Calculated properties

Ag$_{2}$HgSnS$_{4}$ [I$\bar{4}$2m, No. 121] by BEEF-vdW => formation energy -0.25 eV per atom
PtCo$_{2}$Si$_{2}$ [P4/mbm, No. 127] by WC (remark: doubtful: it includes the strain energy of another functional's geometry) => formation energy -0.54 eV per atom
aluminium antimonate (AlSbO$_{4}$) [P2$_{1}$/c, No. 14] by r2SCAN => formation energy -2.30 eV per atom
BaCu$_{2}$Ga$_{2}$ [I4/mmm, No. 139] by revTPSS (remark: doubtful: it includes the strain energy of another functional's geometry) => formation energy -0.16 eV per atom
Ta$_{4}$Nb$_{3}$ [P6/mmm, No. 191] by TM => formation energy 0.14 eV per atom
Be$_{2}$GePbP$_{4}$ [I$\bar{4}$, No. 82] by HSE06 => formation energy -0.19 eV per atom
RuNiCu [P4mm, No. 99] by BEEF-vdW => formation energy 0.21 eV per atom
Pb$_{2}$HgSnSe$_{4}$ [P2/m, No. 10] by PBEsol => formation energy -0.39 eV per atom
Cd6Te5S [I222] by PBEsol => formation energy -0.33 eV per atom
MgHg$_{2}$S$_{3}$ [Cmc2$_{1}$, No. 36] by r2SCAN => formation energy -0.70 eV per atom
RhAg$_{2}$ [I4/mmm, No. 139] by r2SCAN => formation energy 0.20 eV per atom
MgPd2Zn [P4/mmm] by LDA => formation energy -0.66 eV per atom